With HSE06 on r2SCAN+rVV10 geometries, we obtain for Se-substituted polar orthorhombic Hf₀.₅Zr₀.₅O₂ (Pca2_1) with Se on 1.56% of the anion sites (stress-free, one quasi-random Hf16Zr16O63Se cell, uniform polarization reversal with oxygen crossing the cation planes, through Pbcm) a calculated band gap (at the transition state) of 4.37 eV.
With DD-PBE0 on HSE06 geometries, we obtain for Pt substituting for Hf (Pt_{Hf}) in HfZrO₄ in Pc, no. 7 (polar orthorhombic phase, Hf and Zr in alternate (001) planes, charge +1, spin 1/2, about C1 symmetry, nucleus: Pt with 6 O at 1.92 to 2.06 Å, part of the defect, 1.92 Å from the atom with the most spin) a net spin on the atom (in its Voronoi cell) of 0.295 electrons.
Calculations on In diffusion by exchange with a vacancy in WC in P6̄m2, no. 187 (on C's site, paired with a vacancy of C) with r2SCAN meta-GGA yield a Bader charge of In (in the lowest state) of -0.18 e, a magnetic moment of In (in the lowest state) of 0 μB, a relaxation volume (in the lowest state) of 17.2 Å³, a shortest In-W distance (in the lowest state) of 2.40 Å and a shortest In-C distance (in the lowest state) of 2.83 Å.
Calculations on HfN (100) surface, bare before adsorption, with 2.5 × 10¹⁴ F atoms/cm² adsorbed (0.81 nm² cell) with rev-vdW-DF2//r2SCAN+rVV10 yield a work function of 4.04 eV and a change in work function from the unmodified surface of 1.20 eV.
With HSE06 on r2SCAN geometries, we obtain for an O atom (bonded to 2 In and 2 Zn; 3.98 Å from the defect) at an O vacancy holding one H (charge -1; as H on metal; the missing O was bonded to 1 In, 2 Ga and 1 Zn; nearest metals In at 1.6 Å, Ga at 2.0 Å, Ga at 2.1 Å, Zn at 2.7 Å and Ga at 3.5 Å) in amorphous In-Ga-Zn oxide (In:Ga:Zn = 2:3:1) (remark: such values missed their lab check; a learned potential made the glass; it may ionize in a larger cell; metals trap two of the electrons, and in HSE06 such forms are almost never as stable as charge +1) a quadrupole coupling C_Q of ¹⁷O of 1.20 MHz.
With ωB97M-V/SMD//B3LYP-D4, we obtain for the second transition state in the aqueous cleavage of the Si-N bond of Si(OH)F2-NHSiH3 (a cluster model of silicon nitride) by H2PO4⁻ (3 further explicit waters, etchant at 1 mol/L, associative path; at this point: H transfer) a Si-N Wiberg bond order (bond to the leaving group) of 0.61, an intrinsic atomic orbital charge on the central Si of 1.92 e and an intrinsic atomic orbital charge on the leaving N of -1.08 e.
Calculations on H diffusion into the Mo(100) surface (1.3 H atoms/nm², from its most stable site on the surface to that up to 2.15 Å deep, no tunneling) with r2SCAN+rVV10 + harmonic transition-state theory on rescaled rev-vdW-DF2 geometries and vibrations (remark: the same calculation in rev-vdW-DF2 missed its lab check; rough, as the saddle is mainly a motion of other atoms) yield a log10 of the rate constant in s⁻¹ (200 °C) of -2.4, a log10 of the rate constant in s⁻¹ (300 °C) of 0.3 and a log10 of the rate constant in s⁻¹ (400 °C) of 2.2.
Calculations on the reactant complex of the gas-phase abstraction Rh(MeCp)(chd) + F → Rh(cyclo[C(CH2)CHCHCHCH])(chd) + HF (doublet; chd: 1,3-cyclohexadiene) with ωB97M-V//ωB97X-D3(BJ) (remark: not checked against measurements) yield an enthalpy at 298 K relative to the separated reactants of -205.2 kJ/mol.
With r2SCAN molecular dynamics, we obtain for one impact of a neutral 25 eV H atom on uncovered TiN(100) substrate (incident along the normal, on a line that passes 1.08 Å from N at the top and 1.12 Å from Ti 0.2 Å below the top, slab at 0 K, at the moment of the greatest force on the projectile) (remark: the total energy wasn't well conserved; one trajectory, not a mean; leaves out the loss to the electrons, which may be larger) a kinetic energy of the projectile of 2.13 eV.
Calculations on polar orthorhombic Hf₀.₅Zr₀.₅O₂ (No. 29) with 3.12% of the anions replaced by N and 1.56% of the O sites vacant to balance charge ((001) film at 0% biaxial strain, one quasi-random Hf16Zr16O61N2 cell, uniform polarization reversal with oxygen crossing the cation planes, through Pbcm) with DFT (PBEsol) (remark: not checked against measurements) yield a switching barrier of 167.7 meV per formula unit, an energy of the reversed state relative to the start, with the dopants left in place of 16.6 meV per formula unit and a spontaneous polarization (half the charge switched along c) of 66.9 μC/cm².
With r2SCAN meta-GGA, we obtain for a pair made of Al substituting for Si and Al substituting for Si (Al_{Si}–Al_{Si}) in sinoite (Si₂N₂O) (in its lowest form at each charge) (remark: not checked against measurements) a relaxation volume (charge 0) of 13.8 Å³.
With PBEsol ΔSCF on HSE06 geometries, we obtain for a C atom (bonded to 1 C at 1.34 Å and 3 Si at 1.96 to 1.99 Å; bonded to the added C; 0.2 Å into the 4H-SiC from the interface) at interstitial C (charge +1; spin moment 1 μB; 1.1 Å into the amorphous SiO2 from the interface) in a stack of 4H-SiC(11̄00) with an overlayer of SiO₂ (remark: atoms' shifts narrowly missed their lab check; one small model of the interface; includes a wider rearrangement of the stack; atoms move off their sites) an initial-state part of the C 1s shift (relative to the same atom without the defect) of 0.91 eV and a final-state (screening) part of the C 1s shift (relative to the same atom without the defect) of 0.21 eV.
With r2SCAN meta-GGA, we obtain for an O atom (bonded to 1 In, 1 Ga and 1 Zn; to 1 In, 2 Ga and 1 Zn without the defect; 2.98 Å from the defect) at an O vacancy with one H 2.6 Å away (charge -1; as H on metal; the missing O was bonded to 1 In and 2 Ga; the metals nearest to the vacant site are Ga at 1.4 Å, In at 1.9 Å, Ga at 2.1 Å, Zn at 3.1 Å and Ga at 3.4 Å) in amorphous In-Ga-Zn oxide (In:Ga:Zn = 1:4:1) (remark: not checked against measurements; a learned potential made the glass; metals trap two of the electrons, and in HSE06 such forms are almost never as stable as charge +1; without the cell's charged background, about 0.2 eV higher per unit of positive charge; with the core hole its sign may differ) an initial-state O 1s binding-energy shift (relative to its element's mean in the defect-free film) of -0.29 eV and an initial-state O 1s binding-energy shift (relative to the same atom without the defect) of -0.25 eV.
With RPBE//rev-vdW-DF2, we obtain for MoCl₅ on Si-terminated tetragonal MoSi₂(112) with 4.8 preadsorbed Cl atoms per nm² (1.24 nm² cell) (remark: the same calculation in rev-vdW-DF2 missed its lab check on clean surfaces; the surface itself rearranges; the layer rearranges into a higher form than its reference, and a lower one may exist; it may split as it lands; an adsorbed state may be short-lived) a change in adsorption energy from the clean surface (positive if weaker) of 3.53 eV.
Calculations on Sr- and W-codoped o-HfO₂ (Pca2₁), Sr at 6.25% and W at 6.25% of the cation sublattice (stress-free, one quasi-random Hf28Sr2W2O64 cell, uniform polarization reversal with oxygen crossing the cation planes, through Pbcm) with DFT-LDA (remark: the same calculation in r2SCAN+rVV10 missed its lab check; real films switch at far lower fields) yield an intrinsic coercive field from the path's steepest slope (forward) of 18.4 MV/cm and an intrinsic coercive field from the path's steepest slope (backward) of 18.5 MV/cm.
With RPBE, we obtain for a pair made of Mo substituting for W and the H interstitial (Mo_{W}–Hᵢ) in 2H-WSe₂ (2H polytype, at the measured lattice, charge +1, Cs symmetry, local vibrational mode: the 2nd highest of 3 found about its light atoms) a harmonic wavenumber of 1349 cm-1.
Calculations on Sn on In's site next to a vacancy of In in CuAu-I ordered InGaAs2 in P-4m2 (an ordered alloy, in its lowest form at each charge) with DD-r2SCAN (remark: not checked against measurements) yield a relaxation volume (charge -1, Fermi level at the valence band top) of -26.1 Å³, a relaxation volume (charge -1, Fermi level at the conduction band bottom) of -42.1 Å³, a slope of the formation energy with tensile biaxial strain in the (001) plane (charge -1, Fermi level at the valence band top) of 203 meV/%, a slope of the formation energy with tensile strain under uniaxial stress along [100] of the tetragonal cell (charge -1, Fermi level at the valence band top, minimum over orientations) of 57 meV/% and a slope of the formation energy with tensile strain under uniaxial stress along [100] of the tetragonal cell (charge -1, Fermi level at the valence band top, maximum over orientations) of 142 meV/%.
With optB88-vdW//rev-vdW-DF2, we obtain for the reaction TiCpCl3* → Ti(cyclo[CCHCHCHCH])Cl3* + H* on Al-terminated γ-TiAl(110) precovered with 5.8 C2H5 per nm² (1.37 nm² cell) (remark: the same calculation in rev-vdW-DF2 missed its lab check on clean surfaces' barriers; the surface itself rearranges; may include a further rebuilding of the surface) an activation barrier from the adsorbed reactant of 2.81 eV and an energy of the transition state relative to the gas-phase reactant of 2.02 eV.
Calculations on a Ga atom (bonded to 4 O; 3.50 Å from the defect) at an O vacancy (charge 0; the missing O was bonded to 3 Ga; nearest metals Ga at 1.4 Å, Ga at 1.9 Å, Ga at 2.7 Å, Zn at 3.2 Å and Ga at 3.5 Å) in amorphous Ga-Zn oxide (Ga:Zn = 2:1) with HSE06 on r2SCAN geometries (remark: such values missed their lab check; a learned potential made the glass) yield a quadrupole coupling C_Q of ⁷¹Ga of 9.9 MHz.
Calculations on gaseous CoCl2(AsH3) (name: (arsine)dichlorocobalt) with CCSD(T)//ωB97X-D3(BJ) (remark: not checked against measurements) yield an adiabatic electron affinity (the anion is in loosely held pieces) of 2.11 eV and an anion vertical detachment energy (the anion is in loosely held pieces) of 2.78 eV.
Calculations on a short-circuited SrMoO₃(001)/wurtzite GaN(0001)/SrMoO₃(001) capacitor with MoO₂-terminated electrodes (8 cation planes thick, cubic perovskite SrMoO3 strained to fit the film, abrupt single-domain model) with r2SCAN+rVV10 (remark: not checked against measurements; a band edge is near the Fermi level in r2SCAN+rVV10, so carriers may spill into the film) yield an out-of-plane zero-field polarization of the structure in the film's middle (counted from the layered hexagonal structure) of 130.7 μC/cm² and an electric displacement field in the film's middle of 127.2 μC/cm².
With HISS, we obtain for oxygen vacancy near the HfO₂/Si(001) interface (6.5 Å into the amorphous HfO2 from interface 1, the upper (001) face of Si against HfO2, total charge +2, reaction: H in the O vacancy + H on a nearby anion → the vacancy + H2) (remark: one path at one site in one model; the end was held apart, and is no minimum; the H2 is bound to the site; not checked against measurements) a reaction energy (final less initial state) of 1.18 eV.
Calculations on a pair made of Be substituting for B and Be substituting for B (Be_{B}–Be_{B}) in hexagonal BN (at the measured lattice, charge -1, spin 1/2, about C2 symmetry, nucleus: B with 3 N at 1.41 to 1.47 Å, 2.86 Å from the atom with the most spin, mean of 2 alike) with DD-PBE0 on HSE06 geometries yield an isotropic ¹¹B hyperfine coupling a of -2.93 MHz, an axial ¹¹B hyperfine coupling b (A∥ = a + 2b) of 0.58 MHz, a quadrupole coupling eQVzz/h of ¹¹B of 3.76 MHz and a net spin on the atom (in its Voronoi cell) of 0.004 electrons.
Calculations on Cd substituting for Zr (Cd_{Zr}) in m-ZrO₂ (charge -1, spin 1/2, about C1 symmetry, nucleus: O with 3 Zr at 2.08 to 2.17 Å and 1 O at 2.39 Å, 2.39 Å from the atom with the most spin) with HSE06 hybrid DFT (remark: this charge is never the stable one) yield a net p spin on the atom (in its PAW sphere) of 0.162 electrons.
With r2SCAN+rVV10//rev-vdW-DF2, we obtain for the reaction H2* + Cl* → HCl* + H* on Si-terminated Mo3Si(110) precovered with 8.9 Cl per nm² (1.35 nm² cell) (remark: the same calculation in rev-vdW-DF2 missed its lab check on clean surfaces' barriers; the layer rearranges into a higher form than its reference, and a lower one may exist; the barrier may be too low, as DFT didn't follow the whole path; it binds differently on the clean surface) an energy of the transition state less that on the clean surface, both relative to the gas of 1.32 eV.
Calculations on WF₆⁻ formation by DEA to WF₆·THF with loss of THF in the gas phase (thf: tetrahydrofuran) with r2SCAN-D4//ωB97X-D3(BJ) (remark: not checked against measurements) yield a thermochemical threshold energy at 0 K of -2.42 eV.
Calculations on HF₂⁻ attack on the Ge-Ge bond of Ge(OGeH₃)₂(GeH₃)-GeH₃ in aqueous solution (cluster model of native-oxide-covered germanium) (3 further explicit waters, etchant at 1 mol/L, direct path with no adduct) with r2SCAN-D4/SMD//B3LYP-D4 (remark: this method missed its lab check; no saddle was found, so a constrained structure stands in for it) yield a Gibbs energy of the first transition state relative to the separated reactants (Ge-F forms and Ge-Ge breaks, 25 °C) of 112.0 kJ/mol.
With RPBE//rev-vdW-DF2, we obtain for the reaction Ru(C2H5)Cp(CO)2* → Ru(C2H4)Cp(CO)2* + H* on Ru(0001) precovered with 3.1 C2H5 per nm² (1.59 nm² cell) (remark: the barrier may be too high, as the path starts above the reactants' lowest state; any barrier to entering the layer is left out) an energy of the transition state relative to the gas-phase reactant of 1.58 eV.
Calculations on the reaction Al(C2H5)Cl2* → AlCl2* + C2H5* on Al/Cu-terminated θ-CuAl2(101) with rev-vdW-DF2 (remark: this method puts whole depositions too far uphill) yield a reaction energy (each species adsorbed separately) of 0.21 eV.
Calculations on a pair made of C substituting for O and Hf substituting for Ga (C_{O}–Hf_{Ga}) in monoclinic Ga₂O₃ (in its lowest form at each charge) with HSE06 hybrid DFT (remark: not checked against measurements) yield a change in formation energy at a hydrostatic volume change of -1.5% (charge -1, Fermi level at the valence band top) of 301 meV, a change in formation energy at a hydrostatic volume change of +1.5% (charge -1, Fermi level at the valence band top) of -296 meV, a change in formation energy at -2% biaxial strain in the (001) plane (charge -1, Fermi level at the valence band top) of 605 meV, a change in formation energy at +2% biaxial strain in the (001) plane (charge -1, Fermi level at the valence band top) of -679 meV, a change in formation energy at -1% strain under uniaxial stress along [100] (charge -1, Fermi level at the valence band top) of 76 meV and a change in formation energy at +1% strain under uniaxial stress along [100] (charge -1, Fermi level at the valence band top) of -74 meV.
Calculations on V_O in a-Sn-Zn-O (Sn:Zn = 2:1) with HSE06 hybrid DFT (remark: a learned potential made the glass; not checked against measurements; the RPA puts such levels lower in energy; some of its traps are shallow in r2SCAN, and may ionise in a larger cell) yield a standard deviation over sites of the transition level (+2/0) of 0.45 eV, a standard deviation over sites of the transition level (+2/0, after any downhill hop at each charge) of 0.45 eV and a standard deviation over sites of the transition level (+2/0, with both charges kept at one site) of 0.25 eV.
Calculations on a surface O atom (bonded to Ti, and to Ti of the adsorbate; 0.4 Å below the adsorbate-free surface's top heavy atom) beside the adsorbed product of the step O-H* + TiI4 → O-TiI3* + HI on surface-hydroxylated anatase TiO₂(001) (4.7 OH_t/nm²) (coverage 0.78 per nm²) with PBEsol ΔSCF on r2SCAN+rVV10 geometries (remark: its lab check passed, but had no case like this; the real surface's full reconstruction is left out; the product may have lower forms) yield a core-level O 1s binding energy (from the vacuum level of the adsorbate-free surface, calibrated to one measured line) of 535.61 eV and a core-level O 1s binding-energy shift (relative to the substrate's own line) of -0.08 eV.